First-principles data

Compound	Symmetry	Method	Relative energy taking the Cm atomic ordering with 39% unlike-species pairs as zero [meV/atom]
Ga2AlP3	Imm2	DFT-PBE	0.504